Computed values

Within r²SCAN, ordered AgTa0.75Nb0.25O3 [Im-3m, no. 229] is found to have a hole eff. mass (directional harmonic avg.) of 1.599 m_0.
A (110) film of Y8RuCu2 (about 10 Å thick (on the ordered crystal's own axes)) was studied in PBEsol+SOC, where its vacuum work function equals 3.03 eV.
Within r²SCAN, HfCrRuAl [F-43m, no. 216] is found to have a Poisson's ratio from the Hill-averaged bulk and shear moduli of 0.240, a polycrystalline longitudinal sound velocity of 5.679 km s⁻¹, a vt (polycrystal) of 3.322 km s⁻¹ and an elastic Debye temperature θD of 440.2 K.
A (11-20) slab of ZnInAsTe [R3m, no. 160] (d_slab = 10.7 Å) was studied in DFT-LDA, where its CBM depth below vacuum equals 4.37 eV.
Within TM, a (100) slab of Hf2Au3 [P4/nmm, no. 129] (d_slab = 7.0 Å) is found to have an average DOS within approximately ±0.2 eV of the Fermi level of 0.648 states/eV per atom.
A (010) slab of Na2Cu2CrTe4 [C2/m, no. 12] (d_slab = 4.0 Å) was studied in GGA-PBEsol, where its average DOS within approximately ±0.2 eV of the Fermi level equals 0.254 states/eV per atom, its DOS spin polarization near EF equals 99.08 % and its largest local magnetic moment (spin contribution) equals 2.521 μ_B.
NaLi2Nb3Rh3In3 [Imm2, no. 44] was studied in r²SCAN, where its elastic Debye temperature θD equals 367.9 K.
CoPtAl6 [Cm, no. 8] was studied in rMGGAC, where its calculated band gap equals 0.00 eV.